Calculated properties

compound & space group & system & method & remark & calculated largest energy gap near the Fermi level [eV] & calculated occupied-unoccupied gap [eV] & experimental value \\
\hline
B3 beryllium selenide & - & - & HSE & - & 3.494 & 3.494 & band gap 4.2 eV \\
BrCl & Cmcm & - & r2SCANh & - & 2.743 & 2.743 & - \\
cubic KTO & - & - & r²SCAN & - & 2.625 & 2.625 & band gap 3.42 eV \\
B$_{2}$PAs & Cm, #8 & neutral antisite As on the P sublattice (AsP), biaxial ε$_{∥}$ = +1.2% in (10-10) ({211} in cubic indices), 36 atoms/cell & HSE & - & 1.603 & 1.603 & - \\
copper(I) tetracyanoborate & P-43m, #215 & As substituting for B (AsB), 1-in-4 replacement & GGA-PBEsol & - & 2.602 & 2.602 & - \\
ScHf2NbO8 & I-4 & neutral O vacancy (3-fold site), 24-atom cell & LDA & doubtful: a missing or small moment may come from starting with too little spin, or none & 3.210 & 0.000 & - \\
Cu2CdSiSe4 & Pmn21 & As substituting for Cu, 1 in 8 & SG4 & - & 0.522 & 0.522 & - \\
Cu2O & Pn-3m & - & SCAN+rVV10 & - & 0.800 & 0.800 & band gap 2.17 eV (300 K, direct) \\